Calculated properties

| Formula | Space group | Method | Result |
|---|---|---|---|
| CaMn2O4-type Mn3O4 | - | r²SCAN+U | mean Bader basin volume (Mn) 8.5 Å³; mean Bader basin volume (O) 11.5 Å³ |
| AlSrSi | #194 | r²SCAN | mean Bader basin volume (Sr) 20.4 Å³; mean Bader basin volume (Al) 15.3 Å³; mean Bader basin volume (Si) 39.1 Å³ |
| SrLaAuTe2Se | Cmcm | r²SCAN+rVV10 | mean Bader basin volume (Sr) 20.3 Å³; mean Bader basin volume (La) 22.0 Å³; mean Bader basin volume (Au) 25.9 Å³; mean Bader basin volume (Te) 40.5 Å³; mean Bader basin volume (Se) 30.3 Å³ |
| In2Au8Ca | #12 | r²SCAN | mean Bader basin volume (Ca) 11.7 Å³; mean Bader basin volume (Au) 20.7 Å³; mean Bader basin volume (In) 16.1 Å³ |